First-principles data

Crystal  Theory  Remark  Thermodynamic energy threshold E_thr at 0 K [eV]
C2H4⁺ + YCl3 + 2e⁻ fragmentation channel of gas-phase YCl3(C2H4) under electron impact  PBE0-D3(BJ)//ωB97X-D3(BJ)  not checked against measurements  11.01
gas-phase dissociative electron attachment e⁻ + Mo(NtBu)2Br2 → Mo(NtBu)2Br⁻ + Br  B2GP-PLYP-D3(BJ)//ωB97X-D3(BJ)  not checked against measurements  2.36
gas-phase dissociative ionization e⁻ + Ru(allyl)Cl(CO)2 → Ru(allyl)(CO)2⁺ + Cl + 2 e⁻  r²SCAN-D4//ωB97X-D3(BJ)  not checked against measurements  10.53
dissociative electron attachment to gas-phase Ti(CF3)Cl3 producing TiCl3⁻ and CF3  B2GP-PLYP-D3(BJ)//ωB97X-D3(BJ)  not checked against measurements  0.09
gas-phase electron-impact dissociative ionization MoO2ClI + e⁻ → Cl⁺ + MoO2I + 2e⁻  CCSD(T)//ωB97X-D3(BJ)  not checked against measurements; some of this molecule's thresholds have a large triples correction  17.11
the gas-phase dissociative ionization e⁻ + GaH3(C2H4) → GaH3 + C2H4⁺ + 2 e⁻  ωB97M-V//ωB97X-D3(BJ)  not checked against measurements  10.57
gas-phase dissociative electron attachment e⁻ + AlH(NMe2)2 → Al(NMe2)2 + H⁻  PBE0-D3(BJ)//ωB97X-D3(BJ)  not checked against measurements  2.92
gas-phase dissociative ionization e⁻ + SiI(OMe)3 → SiI(OMe)2 + OCH3⁺ (rearranged) + 2 e⁻  PBE0-D3(BJ)//ωB97X-D3(BJ)  not checked against measurements  12.16